amorphous SiO2 (4.1 OH/nm²), etch step (*O)2SiF2 + HF(g) → (*O)SiF3 + *OH (HF breaking the Si-O back bond; once the site has reacted with 1 HF), 1.45 nm² cell, Si site starting with 1.57 and 1.58 Å bonds to F and 1.59 and 1.61 Å bonds to O
functional: transition-state theory on ωB97M-V//r2SCAN+rVV10
remark: r2SCAN+rVV10 missed its lab check on barriers; one patch of a glass that a learned potential made; one site of one small amorphous model; the surface is metastable, as it has a lower form
log10 r (r in s⁻¹ per free site) from the gas phase at 1 Torr, 25 °C: -10.9
log10 r (r in s⁻¹ per free site) from the gas phase at 1 Torr, 250 °C: -5.2
log10 r (r in s⁻¹ per free site) from the gas phase at 1 Torr, 600 °C: -2.1
common logarithm of the elementary-step rate constant in s⁻¹ at 25 °C, referenced to the adsorbed state: -10.3
common logarithm of the elementary-step rate constant in s⁻¹ at 250 °C, referenced to the adsorbed state: -0.6
common logarithm of the elementary-step rate constant in s⁻¹ at 600 °C, referenced to the adsorbed state: 4.6

Si(111) surface with each topmost Si atom bonded to one H atom, etch step (*Si)GeH2Cl + HCl(g) → *SiH + GeH2Cl2(g) (HCl breaking the last Ge-Si back bond), 1.15 nm² surface cell
functional: transition-state theory on rev-vdW-DF2//r2SCAN+rVV10
remark: r2SCAN+rVV10 missed its lab check on barriers
log₁₀ of the barrier-crossing rate (s⁻¹ per free site) from the gas phase at 25 °C and 1 Torr: -22.3
log₁₀ of the barrier-crossing rate (s⁻¹ per free site) from the gas phase at 250 °C and 1 Torr: -11.6
log₁₀ of the barrier-crossing rate (s⁻¹ per free site) from the gas phase at 600 °C and 1 Torr: -5.8
decadic logarithm of the barrier-crossing rate constant in s⁻¹ from the adsorbed state at 25 °C: -16.9
decadic logarithm of the barrier-crossing rate constant in s⁻¹ from the adsorbed state at 250 °C: -4.6
decadic logarithm of the barrier-crossing rate constant in s⁻¹ from the adsorbed state at 600 °C: 1.9